Within r2SCAN, Ti$_2$CuIn (I4/mmm) is found to have a ρλ figure of merit along the worst transport axis of 54.0 ×10⁻¹⁶ Ω m².
NiRhPt (I4mm) was studied in r2SCAN, where its ρλ figure of merit along the worst transport axis equals 10.3 ×10⁻¹⁶ Ω m² and its transport spin polarization equals 16 %.
Within r2SCAN, Zr$_3$Ru$_5$Si$_2$ (P4/mbm) is found to have a ρλ figure of merit along the worst transport axis of 92.6 ×10⁻¹⁶ Ω m².
Au$_2$PdGa (Fmmm) was studied in r2SCAN, where its ρλ figure of merit along the worst transport axis equals 17.2 ×10⁻¹⁶ Ω m².
Within r2SCAN, LaNiIn (P-62m) is found to have a ρλ figure of merit along the worst transport axis of 22.9 ×10⁻¹⁶ Ω m².
Within r2SCAN+rVV10, La5SnTe4 (I4/m) is found to have a ρλ figure of merit along the worst transport axis of 23.9 ×10⁻¹⁶ Ω m².
Within r2SCAN, Sr2Rh4Ge3Sb (P-4m2) is found to have a ρλ figure of merit along the worst transport axis of 60.1 ×10⁻¹⁶ Ω m².
Hf$_4$ZrGa (C2/m) was studied in r2SCAN, where its ρλ figure of merit along the worst transport axis equals 20.8 ×10⁻¹⁶ Ω m².
Within r2SCAN, Ca$_2$Pt$_4$CuP$_3$ (P-4m2) is found to have a ρλ figure of merit along the worst transport axis of 28.1 ×10⁻¹⁶ Ω m².
Sc7Ga3N2 (Cmmm) was studied in r2SCAN, where its ρλ figure of merit along the worst transport axis equals 40.6 ×10⁻¹⁶ Ω m².
Y$_2$Ga$_5$ (C2/m) was studied in r2SCAN, where its ρλ figure of merit along the worst transport axis equals 33.4 ×10⁻¹⁶ Ω m².
Within r2SCAN, V$_3$CoRh$_6$ (P2$_1$/m) is found to have a ρλ figure of merit along the worst transport axis of 26.0 ×10⁻¹⁶ Ω m² and a transport spin polarization of 19 %.
Within r2SCAN, Ba3HfIr2O9 (P63/mmc) is found to have a ρλ figure of merit along the worst transport axis of 864 ×10⁻¹⁶ Ω m².
La$_7$Co$_2$In$_3$ (Cmmm) was studied in r2SCAN, where its ρλ figure of merit along the worst transport axis equals 58.2 ×10⁻¹⁶ Ω m².
Within r2SCAN, LaGaSn$_2$ (P4/mmm) is found to have a ρλ figure of merit along the worst transport axis of 20.5 ×10⁻¹⁶ Ω m².
Within r2SCAN, ordered Zr$_{0.5}$Ti$_{0.5}$Zn (P4/mmm) is found to have a ρλ figure of merit along the worst transport axis of 63.6 ×10⁻¹⁶ Ω m².